MoOCl4 adsorbed on a full inhibitor layer of acetic acid (bound by AcOH → C2H3O2* + ½ H2; 5.6 per nm²), less one molecule per cell, on clean TiN(100) (cell footprint 1.78 nm²) was studied in transition-state theory on optB88-vdW//r2SCAN+rVV10 (remark: not checked against measurements; with estimated vibrations), where its Arrhenius E_des for intact molecular desorption at 400 °C equals 3.46 eV, its lg(k_des/s⁻¹), molecular desorption, T = 250 °C equals -14.5, its lg(k_des/s⁻¹), molecular desorption, T = 400 °C equals -7.0 and its lg(k_des/s⁻¹), molecular desorption, T = 550 °C equals -2.3.

Within transition-state theory on optB88-vdW//r2SCAN+rVV10, trichloro(cyclopentadienyl)hafnium adsorbed on a full inhibitor layer of (dimethylamino)trimethylsilane (bound by SiMe3(NMe2) + H* → SiC3H9* + C2H7N; 2.8 per nm²), less one molecule per cell, on amorphous SiO2 with 4.1 OH/nm² (cell footprint 1.45 nm²) (remark: not checked against measurements; one patch of a glass that a learned potential made; the slab has a lower form; with estimated vibrations) is found to have an Arrhenius E_des for intact molecular desorption at 250 °C of 0.85 eV, a lg(k_des/s⁻¹), molecular desorption, T = 150 °C of 7.6, a lg(k_des/s⁻¹), molecular desorption, T = 250 °C of 9.5 and a lg(k_des/s⁻¹), molecular desorption, T = 350 °C of 10.8.

Methoxo(methyl)bis(methylcyclopentadienyl)hafnium adsorbed on clean W(110) surface (cell footprint 1.13 nm²) was studied in transition-state theory on optB88-vdW//r2SCAN+rVV10 (remark: not checked against measurements; crowded by its periodic images; the adsorbed molecule has a nearly broken bond), where its Arrhenius E_des for intact molecular desorption at 250 °C equals 2.53 eV, its lg(k_des/s⁻¹), molecular desorption, T = 150 °C equals -8.7, its lg(k_des/s⁻¹), molecular desorption, T = 250 °C equals -2.9, its lg(k_des/s⁻¹), molecular desorption, T = 350 °C equals 1.0 and its lg(k_des/s⁻¹), molecular desorption, T = 450 °C equals 3.8.

RuO4 adsorbed on amorphous HfO2 with 6.7 F per nm² (1.19 nm² cell) was studied in transition-state theory on r2SCAN+rVV10 (remark: not checked against measurements; one patch of a glass that a learned potential made; the slab has a lower form), where its Arrhenius E_des for intact molecular desorption at 250 °C equals 0.95 eV, its log10 of the desorption prefactor of the molecularly adsorbed species in s⁻¹ at 250 °C equals 15.9, its lg(k_des/s⁻¹), molecular desorption, T = 150 °C equals 4.6, its lg(k_des/s⁻¹), molecular desorption, T = 250 °C equals 6.7, its lg(k_des/s⁻¹), molecular desorption, T = 350 °C equals 8.2 and its lg(k_des/s⁻¹), molecular desorption, T = 450 °C equals 9.2.

Tricarbonyl(trimethylenemethane)ruthenium adsorbed on a full inhibitor layer of CF3COOH (bound by CF3COOH + NH2* → C2O2F3* + NH3; 3.4 per nm²), less one molecule per cell, on amorphous Si3N4, surface groups: 4.3 NH2/nm² + 4.3 NH/nm² (cell footprint 1.16 nm²) was studied in transition-state theory on rev-vdW-DF2//r2SCAN+rVV10 (remark: not checked against measurements; one patch of a glass that a learned potential made; the slab has a lower form; with estimated vibrations), where its Arrhenius E_des for intact molecular desorption at 250 °C equals 0.49 eV, its lg(k_des/s⁻¹), molecular desorption, T = 150 °C equals 11.7 and its lg(k_des/s⁻¹), molecular desorption, T = 250 °C equals 12.8.

Within transition-state theory on HSE06-D3(BJ)//r2SCAN+rVV10, bis(ethylcyclopentadienyl)ruthenium adsorbed on a full inhibitor layer of acetic acid (bound by AcOH + OH* → C2H3O2* + H2O; 5.4 per nm²), less one molecule per cell, on amorphous Al2O3 with 7.2 OH/nm² (cell footprint 1.11 nm²) (remark: not checked against measurements; one patch of a glass that a learned potential made; the reference layer relaxed to a lower form; the slab has a lower form; with estimated vibrations) is found to have an Arrhenius E_des for intact molecular desorption at 250 °C of 0.83 eV, a lg(k_des/s⁻¹), molecular desorption, T = 150 °C of 8.3, a lg(k_des/s⁻¹), molecular desorption, T = 250 °C of 10.2 and a lg(k_des/s⁻¹), molecular desorption, T = 350 °C of 11.5.

Bis(cyclopentadienyl)cobalt adsorbed on a full inhibitor layer of acetic acid (bound by AcOH → C2H3O2* + ½ H2; 6.7 per nm²), less one molecule per cell, on clean Cu(111) surface (cell footprint 1.48 nm²) was studied in transition-state theory on rev-vdW-DF2//r2SCAN+rVV10 (remark: not checked against measurements; with estimated vibrations), where its Arrhenius E_des for intact molecular desorption at 250 °C equals 0.59 eV, its lg(k_des/s⁻¹), molecular desorption, T = 150 °C equals 9.4, its lg(k_des/s⁻¹), molecular desorption, T = 250 °C equals 10.8 and its lg(k_des/s⁻¹), molecular desorption, T = 350 °C equals 11.7.

Bis(ethylcyclopentadienyl)ruthenium adsorbed on a full inhibitor layer of diethyl sulfide (bound by Et2S → C2H5S* + C2H5*; 2.5 per nm²), less one molecule per cell, on clean Ru(0001) surface (cell footprint 1.57 nm²) was studied in transition-state theory on rev-vdW-DF2//r2SCAN+rVV10 (remark: not checked against measurements; the inhibitors move aside, over an unknown barrier; with estimated vibrations), where its Arrhenius E_des for intact molecular desorption at 250 °C equals 0.94 eV, its lg(k_des/s⁻¹), molecular desorption, T = 150 °C equals 7.3, its lg(k_des/s⁻¹), molecular desorption, T = 250 °C equals 9.5 and its lg(k_des/s⁻¹), molecular desorption, T = 350 °C equals 10.9.

Within transition-state theory on rev-vdW-DF2//r2SCAN+rVV10, tetrakis(dimethylamido)hafnium adsorbed on clean Pt(111) surface (cell footprint 1.07 nm²) (remark: this method missed its lab check on desorption; its electronic state is in doubt) is found to have an Arrhenius E_des for intact molecular desorption at 250 °C of 3.39 eV, a lg(k_des/s⁻¹), molecular desorption, T = 150 °C of -16.6, a lg(k_des/s⁻¹), molecular desorption, T = 250 °C of -8.9, a lg(k_des/s⁻¹), molecular desorption, T = 350 °C of -3.7 and a lg(k_des/s⁻¹), molecular desorption, T = 450 °C of 0.1.

Methoxo(methyl)bis(methylcyclopentadienyl)hafnium adsorbed on amorphous Ta2O5 with 4.7 OH/nm² (cell footprint 1.27 nm²) was studied in transition-state theory on ωB97M-V//r2SCAN+rVV10 (remark: not checked against measurements; one patch of a glass that a learned potential made; the adsorbed molecule has a nearly broken bond; the slab has a lower form), where its Arrhenius E_des for intact molecular desorption at 250 °C equals 1.98 eV, its lg(k_des/s⁻¹), molecular desorption, T = 150 °C equals -1.8, its lg(k_des/s⁻¹), molecular desorption, T = 250 °C equals 2.7, its lg(k_des/s⁻¹), molecular desorption, T = 350 °C equals 5.8 and its lg(k_des/s⁻¹), molecular desorption, T = 450 °C equals 8.0.

Within transition-state theory on r2SCAN+rVV10, MoCl5 adsorbed on a full inhibitor layer of methanethiol (bound by MeSH → CH3S* + ½ H2; 7.8 per nm²), less one molecule per cell, on clean Mo(110) surface (cell footprint 1.54 nm²) (remark: not checked against measurements; each molecule is taken to wait as the bound ion; the adsorbed precursor is ionized, so this holds only at about one per cell; with estimated vibrations) is found to have an Arrhenius E_des for intact molecular desorption at 400 °C of 2.61 eV, a log10 of the desorption prefactor of the molecularly adsorbed species in s⁻¹ at 400 °C of 16.8, a lg(k_des/s⁻¹), molecular desorption, T = 250 °C of -8.3, a lg(k_des/s⁻¹), molecular desorption, T = 400 °C of -2.7 and a lg(k_des/s⁻¹), molecular desorption, T = 550 °C of 0.9.

Within transition-state theory on HSE06-D3(BJ)//r2SCAN+rVV10, HfCl4 adsorbed on native oxide of tungsten, modeled as amorphous WO3 with 4.1 OH per nm² (cell footprint 1.46 nm²) (remark: not checked against measurements; one patch of a glass that a learned potential made) is found to have an Arrhenius E_des for intact molecular desorption at 250 °C of 1.29 eV, a lg(k_des/s⁻¹), molecular desorption, T = 150 °C of 1.9, a lg(k_des/s⁻¹), molecular desorption, T = 250 °C of 4.9, a lg(k_des/s⁻¹), molecular desorption, T = 350 °C of 6.8 and a lg(k_des/s⁻¹), molecular desorption, T = 450 °C of 8.2.

Within transition-state theory on r2SCAN+rVV10, HfCl4 adsorbed on amorphous InGaZnO4 with 6.9 OH/nm² (cell footprint 1.16 nm²) (remark: not checked against measurements; includes a rearrangement of the surface; one patch of a glass that a learned potential made; the adsorbed molecule has a nearly broken bond; the slab has a lower form) is found to have an Arrhenius E_des for intact molecular desorption at 250 °C of 3.24 eV, a log10 of the desorption prefactor of the molecularly adsorbed species in s⁻¹ at 250 °C of 18.7, a lg(k_des/s⁻¹), molecular desorption, T = 150 °C of -19.9, a lg(k_des/s⁻¹), molecular desorption, T = 250 °C of -12.5, a lg(k_des/s⁻¹), molecular desorption, T = 350 °C of -7.5 and a lg(k_des/s⁻¹), molecular desorption, T = 450 °C of -3.9.

Within transition-state theory on optB88-vdW//r2SCAN+rVV10, acetylacetone (enol) adsorbed on amorphous TiO2 with 4.1 OH per nm² (1.46 nm² cell) (remark: not checked against measurements; one patch of a glass that a learned potential made) is found to have an Arrhenius E_des for intact molecular desorption at 250 °C of 1.10 eV, a lg(k_des/s⁻¹), molecular desorption, T = 150 °C of 5.3, a lg(k_des/s⁻¹), molecular desorption, T = 250 °C of 7.9, a lg(k_des/s⁻¹), molecular desorption, T = 350 °C of 9.5 and a lg(k_des/s⁻¹), molecular desorption, T = 450 °C of 10.7.

Within transition-state theory on HSE06-D3(BJ)//r2SCAN+rVV10, tricarbonyl(trimethylenemethane)ruthenium adsorbed on a full inhibitor layer of trimethoxy(propyl)silane (bound by Si(nPr)(OMe)3 + H* → SiC5H13O2* + CH4O; 2.3 per nm²), less one molecule per cell, on hydroxylated m-ZrO2(-111) with 4.5 bridging OH/nm² (cell footprint 1.33 nm²) (remark: not checked against measurements; with estimated vibrations) is found to have an Arrhenius E_des for intact molecular desorption at 250 °C of 1.12 eV, a lg(k_des/s⁻¹), molecular desorption, T = 150 °C of 3.5, a lg(k_des/s⁻¹), molecular desorption, T = 250 °C of 6.0 and a lg(k_des/s⁻¹), molecular desorption, T = 350 °C of 7.8.